Simulation summary

CHO (P-1, #2) | r²SCAN+rVV10 | electron density of states mass 3.6 m_e | effective density of conduction states at 300 K 1.7e+20 per cm³ | distance to the next conduction band 1.11 eV | hole mass 6.0 m_e | hole density of states mass 13 m_e | effective density of valence states at 300 K 1.2e+21 per cm³
Rb2(N3)I (P4/mbm) | r²SCAN+rVV10 | volume 25.5 Å³/atom
Cl<sub>13</sub>PRe<sub>2</sub> (P2<sub>1</sub>/m, #11) | r²SCAN+rVV10 | nearest neighbours (P–Cl) 1.94 Å | nearest neighbours (Re–Cl) 2.29 Å
NiCr3(PO4)6 (P1) | r²SCAN+U | nearest neighbours (P–O) 1.51 Å | nearest neighbours (Cr–O) 1.80 Å | nearest neighbours (Ni–O) 1.89 Å
LiMgPdSn-type CoFeGeMn | r²SCAN | electrons per atom (filled shells, Ge 4s) 1.4 | band centre from the Fermi level (filled shells, Ge 4s) -10.02 eV | electrons per atom (filled shells, Ge 4p) 3.2 | band centre from the Fermi level (filled shells, Ge 4p) -4.58 eV
LaNiP<sub>2</sub>V (I-4m2, #119) | r²SCAN | unscreened plasma energy of free electrons 1.84 eV | least unscreened plasma energy over polarisations 1.73 eV | lowest plasmon 16.13 eV | sunlight absorbed by an opaque piece 51 % | daylight through a 10 nm film 29 % | width of hyperbolic range 0.00 eV
CaLaMnCrO6 (Pc) | r²SCAN+U | formation energy -2.88 eV/atom
GeS<sub>3</sub>Sc<sub>8</sub>Se<sub>4</sub> (R-3m, #166) | r²SCAN | quadrupole coupling size (S) 1.05 MHz | highest NQR line (S) 0.539 MHz